Computed values

Si$_{3}$NbN$_{4}$ [Pm$\bar{3}$m] | r²SCAN | density of states within about 0.2 eV of the Fermi level 0.414 states/eV per atom | shear modulus (Hill average) 74.13 GPa | Young's modulus (Hill average) 197.9 GPa | elastic constant C11 339.0 GPa | elastic constant C12 129.9 GPa | elastic constant C44 58.72 GPa